Computed values

* Cl⁻ formation from gaseous MnCl$_3$ by electron-induced ion-pair dissociation, leaving MnCl$_2$⁺: ωB97M-V//ωB97X-D3(BJ) (remark: not checked against measurements) thermochemical threshold at 0 K 8.78 eV
* the gas-phase dissociative electron attachment e⁻ + Hf(OMe)4(CO) → Hf(OMe)3(CO) + OCH3⁻: PBE0-D3(BJ)//ωB97X-D3(BJ) (remark: not checked against measurements) thermochemical threshold at 0 K 2.72 eV
* HfCl$_3$(AsH$_3$) + Cl⁻ channel of DEA to gaseous HfCl$_4$(AsH$_3$): r²SCAN-D4//ωB97X-D3(BJ) (remark: not checked against measurements) thermochemical threshold at 0 K 1.53 eV
* the gas-phase ion-pair formation e⁻ + SnMe2(NH2) → SnMe2⁺ + NH2⁻ + e⁻: B2GP-PLYP-D3(BJ)//ωB97X-D3(BJ) (remark: not checked against measurements) thermochemical threshold at 0 K 9.07 eV
* gas-phase dissociative ionization e⁻ + HfMeCl → HfMe⁺ + Cl + 2 e⁻: B2GP-PLYP-D3(BJ)//ωB97X-D3(BJ) (remark: not checked against measurements) thermochemical threshold at 0 K 11.59 eV
* formation of the CoH$_2$⁺/O⁻ ion pair (cation rearranged) in electron collisions with free Co(O)H$_2$ molecules: r²SCAN-D4//ωB97X-D3(BJ) (remark: not checked against measurements; the double hybrid and the other functionals disagree; a species has a lower, rearranged form; the neutral has a lower form) thermochemical threshold at 0 K 10.05 eV
* gas-phase dissociative ionization e⁻ + Mo(NtBu)2Br2 → Mo(NtBu)2Br + Br⁺ + 2 e⁻: r²SCAN-D4//ωB97X-D3(BJ) (remark: not checked against measurements) thermochemical threshold at 0 K 15.56 eV
* dissociative ionization of gas-phase LaOF by electron impact to give LaF⁺ + O + 2e⁻: PBE0-D3(BJ)//ωB97X-D3(BJ) (remark: not checked against measurements) thermochemical threshold at 0 K 12.73 eV
* gas-phase dissociative attachment (e + GaH$_3$(AsH$_3$) → AsH$_3$ + GaH$_3$⁻): r²SCAN-D4//ωB97X-D3(BJ) (remark: not checked against measurements) thermochemical threshold at 0 K -0.02 eV
* gas-phase dissociative electron attachment e⁻ + Si(vinyl)F → SiF + C2H3⁻: CCSD(T)//ωB97X-D3(BJ) (remark: not checked against measurements) thermochemical threshold at 0 K 2.99 eV
* gas-phase ion-pair formation e⁻ + RuCpH(CO) → RuCp(CO)⁺ + H⁻ + e⁻: B2GP-PLYP-D3(BJ)//ωB97X-D3(BJ) (remark: not checked against measurements) thermochemical threshold at 0 K 8.88 eV
* the gas-phase ion-pair formation e⁻ + AlCl(NEt2) → Al(NEt2)⁺ + Cl⁻ + e⁻: CCSD(T)//ωB97X-D3(BJ) (remark: not checked against measurements) thermochemical threshold at 0 K 7.49 eV
* gas-phase dissociative electron attachment e⁻ + GaMeF2 → GaMeF⁻ + F: B2GP-PLYP-D3(BJ)//ωB97X-D3(BJ) (remark: not checked against measurements) thermochemical threshold at 0 K 3.91 eV
* the gas-phase dissociative ionization e⁻ + MoOCl4 → MoCl4 + O⁺ + 2 e⁻: CCSD(T)//ωB97X-D3(BJ) (remark: not checked against measurements; some of this molecule's thresholds have a large triples correction) thermochemical threshold at 0 K 18.33 eV
* gas-phase dissociative ionization e⁻ + ZrCl2(NEt2) → ZrCl2 + NEt2⁺ (rearranged) + 2 e⁻: r²SCAN-D4//ωB97X-D3(BJ) (remark: not checked against measurements) thermochemical threshold at 0 K 9.20 eV
* gas-phase dissociative electron attachment e⁻ + Si(tBu)F2 → Si(tBu)F⁻ + F: CCSD(T)//ωB97X-D3(BJ) (remark: not checked against measurements) thermochemical threshold at 0 K 4.65 eV
* Br-loss channel forming CClI⁻ in DEA to gaseous CClBrI: ωB97M-V//ωB97X-D3(BJ) (remark: not checked against measurements) thermochemical threshold at 0 K 0.38 eV
* dissociative (e,2e) reaction of gas-phase BF$_3$(NH$_3$) leading to neutral BF$_2$(NH$_3$) and the F⁺ ion: CCSD(T)//ωB97X-D3(BJ) (remark: not checked against measurements) thermochemical threshold at 0 K 24.74 eV
* gas-phase dissociative electron attachment e⁻ + SnCl3(OtBu) → SnCl3⁻ + OtBu: B2GP-PLYP-D3(BJ)//ωB97X-D3(BJ) (remark: not checked against measurements) thermochemical threshold at 0 K -0.86 eV
* the gas-phase ion-pair formation e⁻ + HfCp(OH)2 → Hf(OH)2⁺ + Cp⁻ + e⁻: B2GP-PLYP-D3(BJ)//ωB97X-D3(BJ) (remark: not checked against measurements) thermochemical threshold at 0 K 9.04 eV
* gas-phase dissociative ionization e⁻ + SiCl3(OtBu) → SiCl2(OtBu) + Cl⁺ + 2 e⁻: PBE0-D3(BJ)//ωB97X-D3(BJ) (remark: not checked against measurements) thermochemical threshold at 0 K 17.65 eV
* gas-phase dissociative ionization e⁻ + BCl2(OSiMe3) → BCl(OSiMe3) + Cl⁺ + 2 e⁻: PBE0-D3(BJ)//ωB97X-D3(BJ) (remark: not checked against measurements) thermochemical threshold at 0 K 18.06 eV
* the gas-phase dissociative ionization e⁻ + AlCl2(NHMe) → AlCl2 + NHMe⁺ (rearranged) + 2 e⁻: PBE0-D3(BJ)//ωB97X-D3(BJ) (remark: not checked against measurements) thermochemical threshold at 0 K 10.14 eV
* the gas-phase dissociative electron attachment e⁻ + SiCl2(NMe3) → SiCl2⁻ + NMe3: PBE0-D3(BJ)//ωB97X-D3(BJ) (remark: not checked against measurements) thermochemical threshold at 0 K -0.09 eV